Compound	System	Method	Remark	Result
bare GaN(10-10)	C atom (bonded to 3 H and C) of intact adsorbed EtSH, coverage 1.01 per nm²	HSE06 ΔSCF on r2SCAN+rVV10 geometries	not checked against measurements; at best metastable, as a reacted form is lower	E_b(C 1s) − E_b(1s of C bonded to 3 H and C in gaseous EtSH) -0.37 eV
hydroxylated m-ZrO2(-111) slab with 4.5 bridge-bonded OH per nm² of surface	C atom (in C2H7NOZr; bonded to 3 H and N; one of 2 alike) of the adsorbed product of the step (O)2Zr(NMe2)2* + H2O → (O)2Zr(NMe2)(OH)* + HNMe2 (earlier: Zr(NMe2)4 binds at O-H and loses NMe2 as HNMe2, then the grafted group loses NMe2 as HNMe2 to another O-H), coverage 0.75 × 10¹⁴ cm⁻²	PBEsol ΔSCF on r2SCAN+rVV10 geometries	not checked against measurements; the product may have lower forms	ΔE_B(C 1s) referenced to the mean of 8 C atoms bonded to 3 H and N in gas-phase TDMAZ -1.18 eV
a-Al2O3 (7.2 F/nm²)	C atom (bonded to H and 2 C; one of 3 alike) of intact adsorbed pyridine, coverage 0.90 × 10¹⁴ cm⁻²	HSE06 ΔSCF on r2SCAN+rVV10 geometries	not checked against measurements; one small patch, and a learned potential made the glass; the surface is metastable, as it has a lower form	C 1s core-level shift with respect to C with H and 2 C neighbors in free pyridine, mean over 3 such atoms 1.26 eV
bare wurtzite ZnO(10-10)	C atom (in C3H7O; bonded to H, O and 2 C) of the adsorbed product of the step Ti(OiPr)4 → Ti(OiPr)3* + OiPr*, coverage 0.75 per nm²	HSE06 ΔSCF on r2SCAN+rVV10 geometries	not checked against measurements; the product may have lower forms	core-level C 1s binding-energy shift (relative to C bonded to H, O and 2 C in gaseous Ti(OiPr)4) -0.91 eV
bare TiN (100) substrate	C atom (bonded to 2 H, N and C; C-N 1.48 Å, C-C 1.52 Å; one of 3 alike) of intact adsorbed Hf(NEtMe)4, coverage 0.56 × 10¹⁴ cm⁻²	r2SCAN ΔSCF on r2SCAN+rVV10 geometries	not checked against measurements; the hole is probably overscreened in this small cell	core-level C 1s binding-energy shift (relative to C bonded to 2 H, N and C in gaseous Hf(NEtMe)4, after adding the adsorbate-free surface's work function) -1.35 eV; final-state (screening) part of the C 1s shift (relative to C bonded to 2 H, N and C in gaseous Hf(NEtMe)4, after adding the adsorbate-free surface's work function) -1.99 eV
Si3N4(0001) (β phase, NH2: 6.0 nm⁻², NH: 6.0 nm⁻²)	C atom (in C8H8O2Ru; bonded to H, 2 C and Ru; C-C 1.42 to 1.43 Å, C-Ru 2.16 Å; one of 2 alike) of the adsorbed product of the step Ru(chd)(CO)3 → Ru(chd)(CO)2* + CO (chd = 1,3-cyclohexadiene), coverage 0.67 × 10¹⁴ cm⁻²	r2SCAN ΔSCF on r2SCAN+rVV10 geometries	not checked against measurements; the product may have lower forms	core-level C 1s binding-energy shift (relative to C bonded to H, 2 C and Ru in gaseous Ru(chd)(CO)3, C-C 1.43 to 1.51 Å, C-Ru 2.22 Å) -1.20 eV; initial-state part of the C 1s shift (relative to C bonded to H, 2 C and Ru in gaseous Ru(chd)(CO)3, C-C 1.43 to 1.51 Å, C-Ru 2.22 Å) -0.69 eV; final-state (screening) part of the C 1s shift (relative to C bonded to H, 2 C and Ru in gaseous Ru(chd)(CO)3, C-C 1.43 to 1.51 Å, C-Ru 2.22 Å) -0.51 eV
AlN (10-10) face with all top aluminum sites singly occupied by NH2 and all top nitrogen sites singly occupied by hydrogen	C atom (in CH6AlN2; bonded to 3 H and Al) of the adsorbed product of the step N-AlMe2* + N2H4 → N-AlMe(NHNH2)* + CH4 (earlier: AlMe3 monomer binds at N-H and loses Me as CH4), coverage 1.08 × 10¹⁴ cm⁻²	r2SCAN ΔSCF on r2SCAN+rVV10 geometries	not checked against measurements; the product may have lower forms	shift in C 1s binding energy from that of C bonded to 3 H and Al in gaseous trimethylaluminum (TMA) -1.62 eV; initial-state component of the C 1s chemical shift with respect to C with one Al and 3 H neighbours in trimethylaluminium vapour -0.34 eV; C 1s core-level shift, final-state (screening) term, referenced to C bound to 3 H and Al in gaseous Al(CH3)3 -1.28 eV
4H-SiC/SiO2 heterostructure formed on the polar faces (model no. 4)	C atom (bonded to 1 C at 1.65 Å and 3 Si at 1.88 to 1.95 Å; 1.2 Å from the defect's centre; 1.3 Å into the 4H-SiC from the interface at the Si face (0001) of 4H-SiC) at a regular C-C bond with added 2 H (charge +2; 0.1 Å into the 4H-SiC from the interface at the Si face (0001) of 4H-SiC) in a stack	r2SCAN ΔSCF on HSE06 geometries	atoms' shifts narrowly missed their lab check; one small model of the interface; a bond of the stack has broken; the named bond stays whole, and another breaks	C 1s core-level shift relative to the mean binding energy inside defect-free 4H-SiC 1.82 eV
bare, distorted (100) surface of cubic TaN	C atom (bonded to 2 H, C and Al) of intact adsorbed AlEt3, coverage 0.65 × 10¹⁴ cm⁻²	PBEsol ΔSCF on r2SCAN+rVV10 geometries	not checked against measurements; the thin slab distorts; the surface is metastable, as it has a lower form; the slab is probably too thin, so it may be 0.4 eV off; the hole is probably overscreened in this small cell	core-level C 1s binding-energy shift (relative to C bonded to 2 H, C and Al in gaseous AlEt3, after adding the adsorbate-free surface's work function) -1.50 eV
F-terminated α-cristobalite SiO2(101) (4.9 F/nm²)	C atom (bonded to 2 H, N and C; C-N 1.46 Å, C-C 1.53 Å; one of 3 alike) of intact adsorbed Hf(NEtMe)4, coverage 0.61 × 10¹⁴ cm⁻²	PBEsol ΔSCF on r2SCAN+rVV10 geometries	not checked against measurements	carbon 1s core-electron binding energy shift (ΔCEBE) from C bonded to 2 H, N and C in gaseous tetrakis(ethylmethylamino)hafnium 0.49 eV
bare Cu(111)	C atom (bonded to 3 H and O; one of 3 alike) of intact adsorbed SiPh(OMe)3, coverage 0.67 per nm²	RPBE ΔSCF on r2SCAN+rVV10 geometries	not checked against measurements	core-level C 1s binding-energy shift (relative to C bonded to 3 H and O in gaseous SiPh(OMe)3, after adding the adsorbate-free surface's work function) -0.82 eV
bare (010) surface of NiSi (space group Pnma, b < a and b < c)	C atom (bonded to O and Cr, and to Si and Ni of the surface) of intact adsorbed Cr(CO)6, coverage 0.89 × 10¹⁴ cm⁻²	RPBE ΔSCF on r2SCAN+rVV10 geometries	not checked against measurements; the thin slab distorts; the surface is metastable, as it has a lower form; at best metastable, as a reacted form is lower	C 1s CLS with the bare substrate's work function added, vs. gaseous Cr(CO)6 (C site bonded to O and Cr) -4.28 eV